Simulation summary

Calculations on the W_Mo defect in Mo2VS4 [P-1] (1 in every 8 substituted) with PBEsol yield a lattice constant a of 3.154 Å, a lattice constant b of 5.948 Å, a lattice constant c of 6.504 Å, a mean distance from the doped site to its 6 nearest neighbours of 2.454 Å and a change in volume per atom of 0.456 %.
With r²SCAN, we obtain for the Zn_Au defect (site 2 of 5) in Au15Pt [P-6m2] (6.67% Zn-doped) a lattice constant a of 5.747 Å, a lattice constant c of 9.621 Å, a mean distance from the doped site to its 12 nearest neighbours of 2.872 Å and a change in volume per atom of -1.300 %.
Calculations on Cd6MgTe7 [Cm] with r²SCAN yield a lattice constant a of 8.019 Å, a lattice constant b of 13.89 Å and a lattice constant c of 26.57 Å.
With r²SCAN, we obtain for TaFr2SCl5 [I4mm] a lattice constant a of 7.372 Å and a lattice constant c of 10.87 Å.
With r²SCAN, we obtain for Ir substituting for Ru in Ca2La2Ru [P2/m] (1 in 6) a lattice constant a of 5.503 Å, a lattice constant b of 5.478 Å, a lattice constant c of 5.963 Å, a mean distance from the doped site to its 6 nearest neighbours of 2.848 Å and a change in volume per atom of 0.851 %.
Calculations on MgK2GeSe4 [I-42m] with HSE06 yield a lattice constant a of 8.116 Å, a lattice constant c of 6.691 Å, a density of 3.700 g/cm³, a mean distance to the nearest neighbour of 2.647 Å and a shortest distance between two atoms of 2.375 Å.
With r²SCAN, we obtain for InZnSc [P63mc] a lattice constant a of 4.492 Å, a lattice constant c of 6.896 Å, a density of 6.207 g/cm³, a mean distance to the nearest neighbour of 2.742 Å and a shortest distance between two atoms of 2.664 Å.
Calculations on the Cu_Au defect in AuPd [C2/m] (1 in every 18 substituted) with r²SCAN yield a lattice constant a of 9.392 Å, a lattice constant b of 2.844 Å, a lattice constant c of 4.883 Å, a mean distance from the doped site to its 12 nearest neighbours of 2.790 Å and a change in volume per atom of -0.898 %.
With r2SCAN+D3(BJ), we obtain for ZrS2Br2 [P-1] a lattice constant a of 6.748 Å, a lattice constant b of 6.911 Å, a lattice constant c of 7.228 Å, a density of 3.969 g/cm³, a mean distance to the nearest neighbour of 2.428 Å and a mean spacing of the layers of 6.473 Å.
With r²SCAN, we obtain for the Co_Ru defect (13-fold site) in Ru3MoSi2 [P4/mmm] (1 in every 12 substituted) a lattice constant a of 2.851 Å, a lattice constant c of 9.539 Å, a mean distance from the doped site to its 13 nearest neighbours of 2.686 Å and a change in volume per atom of -0.997 %.
Calculations on the Zn_Ga defect in Ga2In3P2Sb3 [C2] (1 in every 6 substituted) with r²SCAN yield a lattice constant a of 13.69 Å, a lattice constant b of 6.106 Å, a lattice constant c of 9.621 Å, a mean distance from the doped site to its 4 nearest neighbours of 2.558 Å and a change in volume per atom of -0.263 %.
With r²SCAN, we obtain for the Pb_In defect in In2AuTi [P4/mmm] (1 in every 16 substituted) a lattice constant a of 4.342 Å, a lattice constant c of 4.094 Å, a mean distance from the doped site to its 12 nearest neighbours of 3.054 Å and a change in volume per atom of 0.861 %.